First-principles data

compound; functional; result
Li-doped SnS (10^18.82 cm⁻³) grown at 450 °C with an anion share of 1; our DFT code (r²SCAN); "log10 of the free hole concentration p in cm⁻³ 19.93; log₁₀ of the concentration of compensating charges in cm⁻³ 12.36; supersaturation Δμ -0.374 eV"
Al-doped 4H-SiC (10^20.7 cm⁻³) grown at 1700 °C with an anion share of 1; VASP (PBEsol); "log10 of the free hole concentration p in cm⁻³ 20.70; supersaturation Δμ 0.399 eV"
Cd-doped InSe (10^15.2 cm⁻³) grown at 650 °C with an anion share of 1; our DFT code (r²SCAN); "log10 of the free hole concentration p in cm⁻³ 15.01; acceptor ionization energy EA 0.0587 eV; log₁₀ of the concentration of compensating charges in cm⁻³ 14.76; supersaturation Δμ -0.452 eV"
GaP incorporating 30% GaAs and 10^18.3 magnesium atoms per cm³, grown at 1000 °C with anion share 0.9 under a hydrogen pressure of 10^−1 bar and subsequently heat-treated at 550 °C; our DFT code (r²SCAN); "log10 of the free hole concentration p in cm⁻³ 18.21; acceptor ionization energy EA 0.0337 eV; log₁₀ of the concentration of compensating charges in cm⁻³ 15.76; log10 of the solid solubility limit in atoms/cm³ 19.12; supersaturation Δμ -0.369 eV"
Na-doped SnSe (10^16.3 cm⁻³) grown at 300 °C with an anion share of 1; VASP (PBEsol with hybrid band edges); "log10 of the free hole concentration p in cm⁻³ 18.00; acceptor ionization energy EA 0.00163 eV; supersaturation Δμ -0.522 eV"
Nb-doped WS2 (10^20.6 cm⁻³) grown at 1000 °C with an anion share of 0.75; VASP (PBEsol); "log10 of the free hole concentration p in cm⁻³ 20.60; log10 of the solid solubility limit in atoms/cm³ 20.84; supersaturation Δμ -0.181 eV"
CdTe with a MgTe content of 24% and lithium doping of 10^17 cm⁻³, for a growth temperature of 1000 °C and an anion share of 0.65; VASP (PBEsol); "log10 of the free hole concentration p in cm⁻³ 17.57; acceptor ionization energy EA 0.0876 eV; log10 of the solid solubility limit in atoms/cm³ 21.43; supersaturation Δμ -1.07 eV"
GaSb grown in a hydrogen ambient (10^−1 bar, 700 °C, anion share 1) with Zn at a doping level of 10^19.8 cm⁻³ and given a post-growth anneal at 400 °C; VASP (PBEsol with hybrid band edges); "log10 of the free hole concentration p in cm⁻³ 19.80; log10 of the solid solubility limit in atoms/cm³ 20.52; supersaturation Δμ -0.409 eV"
ZnTe doped with phosphorus (10^20.28 cm⁻³) and beryllium (10^20.5 cm⁻³) at a growth temperature of 1000 °C and an anion share of 0.4; VASP (PBEsol with hybrid band edges); "log10 of the free hole concentration p in cm⁻³ 20.17; log₁₀ of the concentration of compensating charges in cm⁻³ 19.56; supersaturation Δμ 0.525 eV"
As-doped ZnTe (10^17.1 cm⁻³) grown at 700 °C with an anion share of 0.5; VASP (PBEsol with hybrid band edges); "log10 of the free hole concentration p in cm⁻³ 17.05; log₁₀ of the concentration of compensating charges in cm⁻³ 12.54; supersaturation Δμ -0.520 eV"
BP, doped with 10^18.2 cm⁻³ Be, grown at 1100 °C with anion share 1; VASP (PBEsol with hybrid band edges); "log10 of the free hole concentration p in cm⁻³ 17.96; acceptor ionization energy EA 0.0792 eV; log₁₀ of the concentration of compensating charges in cm⁻³ 15.81; supersaturation Δμ -0.0426 eV"
Ga-doped Ge (10^19.84 cm⁻³) grown at 820 °C; VASP (PBEsol with hybrid band edges); "log10 of the free hole concentration p in cm⁻³ 19.84; log₁₀ of the concentration of compensating charges in cm⁻³ 12.33; supersaturation Δμ -0.480 eV"
Cu2O, doped with 10^18 cm⁻³ N, grown at 840 °C with anion share 1; VASP (PBEsol); log10 of the free hole concentration p in cm⁻³ 20.58
GaSe, doped with 10^19 cm⁻³ Be, grown at 900 °C with anion share 1; VASP (PBEsol); "log10 of the free hole concentration p in cm⁻³ 18.37; acceptor ionization energy EA 0.115 eV; log₁₀ of the concentration of compensating charges in cm⁻³ 17.07; supersaturation Δμ 0.176 eV"
GaP with 30% GaAs, doped with 10^18 cm⁻³ Be, grown at 650 °C with anion share 0.57 and 10^−1 bar of hydrogen, annealed at 550 °C; VASP (PBEsol with hybrid band edges); "log10 of the free hole concentration p in cm⁻³ 17.92; acceptor ionization energy EA 0.0335 eV; log10 of the solid solubility limit in atoms/cm³ 18.87; supersaturation Δμ -0.311 eV"
Zn-doped CuI (10^18 cm⁻³) grown at 150 °C with an anion share of 1; VASP (PBEsol with hybrid band edges); "log10 of the free hole concentration p in cm⁻³ 18.84; acceptor ionization energy EA 0.150 eV; log₁₀ of the concentration of compensating charges in cm⁻³ 15.4"